Within r2SCAN+rVV10, the removal of one surface atom as AlBr2(g) on Br-adsorbed Al(111) (θ = 7.3 Br/nm², initially adsorbate-free surface) (surface unit cell of 0.83 nm²) (remark: not checked against measurements; a rebuilt layer, which a real surface needn't reach; an upper bound) is found to have a lowest removal energy found among the sites, with any ligands supplied by the surface of 2.28 eV.

The removal of one surface atom as GeBr2(g) on initially bare Ge(100), with buckled dimers (p(2×2)), after adsorbing 1.6 HBr per nm² (1.28 nm² cell) was studied in r2SCAN+rVV10 (remark: not checked against measurements; an upper bound), where its lowest removal energy found among the sites, with any ligands supplied by the surface equals 4.01 eV.

The removal of one surface atom as SiF2(g) on H-terminated Si(110) (one H per top Si atom) with 7.2 H per nm² replaced by F (surface unit cell of 1.25 nm²) was studied in r2SCAN+rVV10 (remark: not checked against measurements; an upper bound), where its lowest removal energy found among the sites, with any ligands supplied by the surface equals 3.76 eV.

The removal of one surface atom as TiCl4(g) on TiN(111), with a full layer of O in the places of the next N, after adsorbing 12.9 Cl per nm² (surface unit cell of 0.93 nm²) was studied in r2SCAN+rVV10 (remark: not checked against measurements; a rebuilt layer, which a real surface needn't reach; an upper bound), where its lowest removal energy found among the sites, with any ligands supplied by the surface equals 0.71 eV.

Within rev-vdW-DF2//r2SCAN+rVV10, the removal of one surface atom as H2O(g) on initially bare amorphous Al₂O₃ surface at an adsorbed HCl coverage of 5.4 nm⁻² (surface unit cell of 1.11 nm²) (remark: not checked against measurements; a rebuilt layer, which a real surface needn't reach; an upper bound; one patch of a glass that a learned potential made) is found to have a lowest removal energy found among the sites, with any ligands supplied by the surface of 1.20 eV.

Within RPBE//r2SCAN+rVV10, the removal of one surface atom as CuCl(g) on Cl-adsorbed Cu(100) (θ = 15.8 Cl/nm², initially adsorbate-free surface) (surface unit cell of 1.01 nm²) (remark: not checked against measurements; a rebuilt layer, which a real surface needn't reach; an upper bound) is found to have a lowest removal energy found among the sites, with any ligands supplied by the surface of 1.69 eV.

Within rev-vdW-DF2//r2SCAN+rVV10, the removal of one surface atom as AlF3(g) on AlN(10-10), with one F on each top Al and one H on each top N, after adsorbing 4.3 HF per nm² (surface unit cell of 0.93 nm²) (remark: not checked against measurements; a rebuilt layer, which a real surface needn't reach; an upper bound) is found to have a lowest removal energy found among the sites, with any ligands supplied by the surface of 2.31 eV.

The removal of one surface atom as HfBr4(g) on initially bare amorphous HfO₂ surface at an adsorbed HBr coverage of 5.0 nm⁻² (surface unit cell of 1.20 nm²) was studied in r2SCAN+rVV10 (remark: not checked against measurements; a rebuilt layer, which a real surface needn't reach; an upper bound; one patch of a glass that a learned potential made), where its lowest removal energy found among the sites, with any ligands supplied by the surface equals 4.50 eV.